DFT results

At the GGA-PBEsol level, N substituting for O (site 2 of 6) in MoW2O8 [Amm2] (6.25% N) shows a density of states within about 0.4 eV of the Fermi energy of 0.204 states/eV per atom.

According to GGA-PBEsol, a V$_\text{O}$ (q = 0) center (next to 1 Nb and 1 Ti) in Ba$_{3}$NbTi$_{2}$O$_{9}$ [P$\bar{3}$m1] (calculated in a cell of 30 atoms) has a density of states within about 0.4 eV of the Fermi energy of 0.307 states/eV per atom.